DFT results

## MgZr₃Co₂ [P4/mmm]
EAM (force field) results
shear modulus (VRH average): 39.67 GPa
isotropic Young's modulus in the Voigt–Reuss–Hill (VRH) scheme: 106.6 GPa
stiffness matrix element C11: 156.5 GPa
stiffness matrix element C12: 83.95 GPa
stiffness matrix element C13: 101.7 GPa
stiffness matrix element C33: 131.6 GPa

## Sc2ZrCo3 [P4/mmm]
SevenNet-0 (machine-learned potential) results
shear modulus (VRH average): 28.17 GPa
isotropic Young's modulus in the Voigt–Reuss–Hill (VRH) scheme: 79.05 GPa
stiffness matrix element C11: 162.6 GPa
stiffness matrix element C12: 115.0 GPa
stiffness matrix element C13: 122.1 GPa
stiffness matrix element C33: 183.7 GPa

## RuIr2Co [I-4m2]
PET-OMat-S (machine-learned potential) results
shear modulus (VRH average): 178.1 GPa
isotropic Young's modulus in the Voigt–Reuss–Hill (VRH) scheme: 439.3 GPa
stiffness matrix element C11: 442.2 GPa
stiffness matrix element C12: 187.3 GPa
stiffness matrix element C13: 189.0 GPa
stiffness matrix element C33: 456.7 GPa

## Cs4H2FBr [Pmmm]
PET-MAD-S 1.6 (machine-learned potential) results
shear modulus (VRH average): 6.96 GPa
isotropic Young's modulus in the Voigt–Reuss–Hill (VRH) scheme: 17.71 GPa
maximum zone-centre vibrational frequency of the computational cell: 638.0 cm^-1
Poisson's ratio (Hill): 0.273
longitudinal acoustic velocity (polycrystalline average): 2.472 km s⁻¹
S-wave velocity of the polycrystalline material: 1.382 km s⁻¹

## Co₂Cu₂Al [I4/mmm]
EAM (force field) results
shear modulus (VRH average): 30.14 GPa
isotropic Young's modulus in the Voigt–Reuss–Hill (VRH) scheme: 81.71 GPa
stiffness matrix element C11: 111.4 GPa
stiffness matrix element C12: 97.34 GPa
stiffness matrix element C13: 94.80 GPa
stiffness matrix element C33: 91.58 GPa

## Mg₂Pd [I4/mcm]
PET-OMat-S (machine-learned potential) results
shear modulus (VRH average): 25.27 GPa
isotropic Young's modulus in the Voigt–Reuss–Hill (VRH) scheme: 66.21 GPa
stiffness matrix element C11: 82.13 GPa
stiffness matrix element C12: 61.81 GPa
stiffness matrix element C13: 28.02 GPa
stiffness matrix element C33: 123.6 GPa

## Fe3Pd5 [P4/mmm]
EAM (force field) results
shear modulus (VRH average): 55.48 GPa
isotropic Young's modulus in the Voigt–Reuss–Hill (VRH) scheme: 151.1 GPa
stiffness matrix element C11: 277.2 GPa
stiffness matrix element C12: 117.3 GPa
stiffness matrix element C13: 162.2 GPa
stiffness matrix element C33: 203.3 GPa

## PbSn₄Se₅ [C2/m]
PBEsol results
shear modulus (VRH average): 31.70 GPa
isotropic Young's modulus in the Voigt–Reuss–Hill (VRH) scheme: 79.78 GPa
Poisson's ratio (Hill): 0.258
longitudinal acoustic velocity (polycrystalline average): 3.812 km s⁻¹
S-wave velocity of the polycrystalline material: 2.176 km s⁻¹
ΘD (elastic): 240.8 K

## Be₄SbAsN₆ [Cm]
PET-OMat-S (machine-learned potential) results
shear modulus (VRH average): 127.7 GPa
isotropic Young's modulus in the Voigt–Reuss–Hill (VRH) scheme: 306.0 GPa
maximum zone-centre vibrational frequency of the computational cell: 770.1 cm^-1
mixing energy relative to Be₂SbN₃ and Be₂AsN₃ in the Cmc21 structure: 9.308 meV/atom
Poisson's ratio (Hill): 0.199
longitudinal acoustic velocity (polycrystalline average): 8.509 km s⁻¹

## Sr₃SeTeS [C2/m]
PET-OMAD-S (machine-learned potential) results
shear modulus (VRH average): 26.43 GPa
isotropic Young's modulus in the Voigt–Reuss–Hill (VRH) scheme: 65.75 GPa
maximum zone-centre vibrational frequency of the computational cell: 209.5 cm^-1
mixing energy relative to Sr₃SeTe₂ and Sr₃SeS₂ in the P-3m1 structure: 34.91 meV/atom
Poisson's ratio (Hill): 0.244
longitudinal acoustic velocity (polycrystalline average): 4.157 km s⁻¹

## TaV₅N₁₀ [Cm]
MACE-MPA-0 (machine-learned potential) results
shear modulus (VRH average): 53.39 GPa
isotropic Young's modulus in the Voigt–Reuss–Hill (VRH) scheme: 141.2 GPa
maximum zone-centre vibrational frequency of the computational cell: 579.2 cm^-1
Poisson's ratio (Hill): 0.322
longitudinal acoustic velocity (polycrystalline average): 6.114 km s⁻¹
S-wave velocity of the polycrystalline material: 3.131 km s⁻¹

## Fe4Pt5Pd [P4/mmm]
PET-OMat-S (machine-learned potential) results
shear modulus (VRH average): 77.18 GPa
isotropic Young's modulus in the Voigt–Reuss–Hill (VRH) scheme: 203.4 GPa
stiffness matrix element C11: 323.2 GPa
stiffness matrix element C12: 74.34 GPa
stiffness matrix element C13: 151.3 GPa
stiffness matrix element C33: 273.6 GPa

## InNiGe [F-43m]
PET-OMat-S (machine-learned potential) results
shear modulus (VRH average): 26.07 GPa
isotropic Young's modulus in the Voigt–Reuss–Hill (VRH) scheme: 71.73 GPa
stiffness matrix element C11: 136.0 GPa
stiffness matrix element C12: 76.11 GPa
stiffness matrix element C44: 23.76 GPa
Poisson's ratio (Hill): 0.376

## Zr₂TiVN₄ [R3m]
PET-OMAD-S (machine-learned potential) results
shear modulus (VRH average): 139.0 GPa
isotropic Young's modulus in the Voigt–Reuss–Hill (VRH) scheme: 353.1 GPa
stiffness matrix element C11: 422.3 GPa
stiffness matrix element C12: 151.2 GPa
stiffness matrix element C13: 189.7 GPa
stiffness matrix element C33: 395.7 GPa

## Y6Ag4AlGa [C2/m]
PET-OMAD-S (machine-learned potential) results
shear modulus (VRH average): 27.71 GPa
isotropic Young's modulus in the Voigt–Reuss–Hill (VRH) scheme: 73.16 GPa
maximum zone-centre vibrational frequency of the computational cell: 235.1 cm^-1
mixing energy relative to Y₃Ag₂Al and Y₃Ag₂Ga in the P-3m1 structure: -0.719 meV/atom
Poisson's ratio (Hill): 0.320
longitudinal acoustic velocity (polycrystalline average): 4.036 km s⁻¹

## Ga₄B₂As₅Sb [P3m1]
PET-OMat-S (machine-learned potential) results
shear modulus (VRH average): 35.99 GPa
isotropic Young's modulus in the Voigt–Reuss–Hill (VRH) scheme: 91.41 GPa
stiffness matrix element C11: 107.0 GPa
stiffness matrix element C12: 33.23 GPa
stiffness matrix element C13: 44.86 GPa
stiffness matrix element C33: 146.4 GPa